DFT results

Task: estimate the RPBE result for trigonal Co1 Cu1(10-10) [No. 164] (6.5 Å film).
Answer: mean density of states in a window of roughly ±0.2 eV centred on EF 0.792 states/eV per atom, spin polarization around the Fermi energy -60.28 % and maximum site-projected spin moment 1.814 Bohr magnetons

Task: estimate the DFT (PBE) result for a (110) film of GaSb (about 9 Å thick).
Answer: ionisation energy 4.55 eV

Q: What does DFT (PBEsol) give for MnHg2S3 [I-4m2]?
A: The computed energy separation between the highest filled and lowest empty states is 0.000 eV.

Task: estimate the DFT (PBE) result for zinc-blende BP(110) [No. 216] (4.8 Å film).
Answer: work function Φ 5.85 eV

Q: What does r2SCAN meta-GGA give for the neutral antimony vacancy (V_Sb) (site 3 of 3) in rhombohedral Al2 As1 Ga2 Sb3 [No. 160] (32-atom cell, from the pure elements) (remark: doubtful: it includes the strain energy of another functional's geometry)?
A: The defect formation enthalpy ΔHf is 3.48 eV.

Task: estimate the PBE+D3(BJ) result for a sheet of Ta2MoReS8 [Cm] (1 layer).
Answer: formation energy from the elements -0.93 eV atom⁻¹

Task: estimate the DFT (PBEsol) result for NiPdGe2 [Pmn21].
Answer: mean density of states in a window of roughly ±0.2 eV centred on EF 0.272 states/eV per atom

Task: estimate the DFT (PBE) result for an atomically thin sheet of Sb2 Te3.
Answer: conduction band minimum below the vacuum level 4.36 eV

Task: estimate the DFT (PBE) result for trigonal Al2 Ca1 Si2(11-20) [No. 164] (8.3 Å film).
Answer: computed VBM–CBM gap 0.44 eV
Measurements on bulk Al2 Ca1 Si2 (Al2 Ca1 Si2 type, P-3m1) find a band gap of 0 eV (a metal, no gap).

Q: What does rev-vdW-DF2 give for an atomically thin sheet of monoclinic Mo1 O6 W1 [No. 6] (2 layers) (remark: doubtful)?
A: The conduction band minimum below the vacuum level is 7.21 eV.

Q: What does DFT (PBE) give for zinc-blende BeTe(110) (9.9 Å film)?
A: The conduction band minimum below the vacuum level is 3.72 eV.

Task: estimate the MACE-MPA-0 (machine-learned potential) result for cubic Cs1 I6 Rb1 Sn1 [No. 216] (remark: doubtful: the cell and its end members may not have kept one structure).
Answer: ΔH_mix relative to Cs2SnI6 (Fm-3m) and Rb2SnI6 (Fm-3m) 0.261 meV/atom